Simulation summary

HSbSe$_{2}$ (C2/m); PET-OMat-S+D3(BJ) (machine-learned potential); frequency of the lowest Γ-point optical mode (negative values denote imaginary frequencies) 42.88 cm-1
Rh$_{3}$Te$_{2}$ (R32); PBEsol; frequency of the lowest Γ-point optical mode (negative values denote imaginary frequencies) 112.3 cm-1
Cu2SnS2Te (Imm2); WC; frequency of the lowest Γ-point optical mode (negative values denote imaginary frequencies) 49.75 cm-1
AgBi$_{2}$CuO$_{2}$Se$_{2}$ (P-4m2); MACE-MPA-0 (machine-learned potential); frequency of the lowest Γ-point optical mode (negative values denote imaginary frequencies) -32.20 cm-1
Ge$_{2}$Ir$_{2}$Y (P4/nmm); PET-OMat-S (machine-learned potential); frequency of the lowest Γ-point optical mode (negative values denote imaginary frequencies) 47.38 cm-1
C$_{7}$GeSi$_{6}$Ta$_{2}$ (R3m); PET-OMAD-S (machine-learned potential); frequency of the lowest Γ-point optical mode (negative values denote imaginary frequencies) 40.41 cm-1
Co$_{3}$IrNi$_{2}$Ta$_{2}$ (Cmmm); MACE-MPA-0 (machine-learned potential); frequency of the lowest Γ-point optical mode (negative values denote imaginary frequencies) 108.6 cm-1
CoPd$_{5}$Pt (R3m); EAM (force field); frequency of the lowest Γ-point optical mode (negative values denote imaginary frequencies) 38.10 cm-1
LiCoN (Pmn21); SevenNet-0 (machine-learned potential); frequency of the lowest Γ-point optical mode (negative values denote imaginary frequencies) 114.7 cm-1
ErGa$_{3}$Pt$_{4}$Sr$_{2}$ (P-4m2); SevenNet-l3i5 (machine-learned potential); frequency of the lowest Γ-point optical mode (negative values denote imaginary frequencies) 34.48 cm-1
BaMg$_{2}$O$_{7}$Si$_{2}$ (C2/c), uniaxial [100] strain of +1%; PBEsol; frequency of the lowest Γ-point optical mode (negative values denote imaginary frequencies) 59.06 cm-1; average ε$_{∞}$ 2.935; n$_{avg}$ (long-wavelength limit, mean over directions) 1.713
Mn$_{4}$MoTi (F-43m); HSE06; frequency of the lowest Γ-point optical mode (negative values denote imaginary frequencies) 118.5 cm-1
VAg3 (I4/mmm); MACE-MPA-0 (machine-learned potential) (remark: not the ground state); frequency of the lowest Γ-point optical mode (negative values denote imaginary frequencies) 100.3 cm-1
O$_{2}$Y$_{2}$Zr (I4/mmm); PBEsol; frequency of the lowest Γ-point optical mode (negative values denote imaginary frequencies) 72.82 cm-1
CuGaSnSe4 (Imma); PET-OMat-S (machine-learned potential); frequency of the lowest Γ-point optical mode (negative values denote imaginary frequencies) 44.85 cm-1
Nb8Fe (Fmmm); MACE-MPA-0 (machine-learned potential); frequency of the lowest Γ-point optical mode (negative values denote imaginary frequencies) 119.3 cm-1
CuAu-ordered CuGaS2 (P-4m2); WC; frequency of the lowest Γ-point optical mode (negative values denote imaginary frequencies) 81.39 cm-1
LiMgRbSe$_{2}$ (I-4m2); SevenNet-0 (machine-learned potential); frequency of the lowest Γ-point optical mode (negative values denote imaginary frequencies) 39.65 cm-1
ordered MgS$_{0.25}$Te$_{0.75}$ (R3m); LDA; frequency of the lowest Γ-point optical mode (negative values denote imaginary frequencies) 29.98 cm-1
F$_{6}$Mo (Im-3m), under an applied pressure of 6 GPa; rev-vdW-DF2; frequency of the lowest Γ-point optical mode (negative values denote imaginary frequencies) -129.2 cm-1
AlAuCu$_{2}$ (P4/mmm); PET-OMAD-S (machine-learned potential); frequency of the lowest Γ-point optical mode (negative values denote imaginary frequencies) 130.1 cm-1
Pd$_{6}$S (R-3m); PET-OMat-S (machine-learned potential); frequency of the lowest Γ-point optical mode (negative values denote imaginary frequencies) -143.7 cm-1
RhTa (Cmmm); PET-MAD-S 1.6 (machine-learned potential); frequency of the lowest Γ-point optical mode (negative values denote imaginary frequencies) -72.76 cm-1
F$_{6}$NbZn (Fm-3m); vdW-DF-C09; frequency of the lowest Γ-point optical mode (negative values denote imaginary frequencies) -65.33 cm-1
Co$_{3}$InY$_{3}$ (Cmcm); PBEsol; frequency of the lowest Γ-point optical mode (negative values denote imaginary frequencies) 44.78 cm-1
Au$_{2}$Pt$_{7}$ (P-31m); PBEsol; frequency of the lowest Γ-point optical mode (negative values denote imaginary frequencies) 65.54 cm-1
Ti5B6 (Cmmm); MACE-MPA-0 (machine-learned potential); frequency of the lowest Γ-point optical mode (negative values denote imaginary frequencies) 168.0 cm-1
Ag$_{3}$Co$_{4}$ (I4/mmm); EAM (force field); frequency of the lowest Γ-point optical mode (negative values denote imaginary frequencies) 66.54 cm-1
ordered SnAs$_{0.25}$P$_{0.75}$ (Pm-3m); r2SCAN; frequency of the lowest Γ-point optical mode (negative values denote imaginary frequencies) 53.15 cm-1
Al$_{3}$Ba$_{7}$O$_{2}$ (Cmmm); r2SCAN; frequency of the lowest Γ-point optical mode (negative values denote imaginary frequencies) 16.79 cm-1
α-Mg$_{2}$O$_{7}$V$_{2}$, uniaxial [010] strain of -1%; r2SCAN; frequency of the lowest Γ-point optical mode (negative values denote imaginary frequencies) 117.6 cm-1
Al$_{7}$Ni$_{3}$Pt$_{2}$Rh$_{2}$ (P4/mmm); MACE-MPA-0 (machine-learned potential); frequency of the lowest Γ-point optical mode (negative values denote imaginary frequencies) 43.40 cm-1